{"compound": "CdSn3O4", "space_group": "Pmm2", "system": "on the lattice of MgSn3O4", "method": "r²SCAN+rVV10", "lowest optical phonon at the zone centre (negative if imaginary) [cm⁻¹]": 74.17}
{"compound": "RuPdP (ruthenium palladium phosphide)", "space_group": "P4/nmm", "method": "GGA-PBEsol", "lowest optical phonon at the zone centre (negative if imaginary) [cm⁻¹]": 27.89}